{"compound": "the reaction NH3* → NH2* + H* on Mo(110) precovered with 7.1 NH per nm²", "system": "1.12 nm² cell", "method": "harmonic transition-state theory on rev-vdW-DF2", "remark": "this method missed its lab check on clean surfaces' barriers; the layer has a lower arrangement that the search missed; counts from the reactant's rearranged layer; the search may have missed a lower arrangement of the layer", "300 °C reverse rate constant per site at unit coverages, log10(k/s⁻¹)": 0.6}
{"compound": "formation of SiH₃* and SiH* from SiH₃SiH* on (10-11)-oriented hexagonal MoSi₂ with a terminating Si layer", "method": "harmonic transition-state theory on RPBE//rev-vdW-DF2", "remark": "an earlier saddle may be higher", "300 °C reverse rate constant per site at unit coverages, log10(k/s⁻¹)": 4.3}
{"compound": "hfac* + H₂O* → Hhfac* + OH* on Ru(0001)", "system": "Hhfac: hexafluoroacetylacetone (enol), hfac: hexafluoroacetylacetonate", "method": "harmonic transition-state theory on optB88-vdW//rev-vdW-DF2", "remark": "the same calculation in rev-vdW-DF2 missed its lab check on barriers", "300 °C reverse rate constant per site at unit coverages, log10(k/s⁻¹)": 12.3}
{"compound": "hydrogen transfer to the surface (SiH₂Cl₂* → SiHCl₂* + H*) on Si-terminated C54-TiSi₂(111) with an initial Cl adatom density of 10.3 nm⁻²", "system": "periodic surface cell of 1.36 square nanometres", "method": "harmonic transition-state theory on rev-vdW-DF2", "remark": "this method missed its lab check on clean surfaces' barriers; the surface itself rearranges; the layer rearranges into a higher form than its reference, and a lower one may exist; an adsorbed state may be short-lived; the layer rearranges into a lower form than its reference; the layer has a lower arrangement that the search missed; counts from the reactant's rearranged layer; the top may be too high, as its layer is in a higher form than the reactant's; may include a further rebuilding of the surface", "300 °C reverse rate constant per site at unit coverages, log10(k/s⁻¹)": -1.2}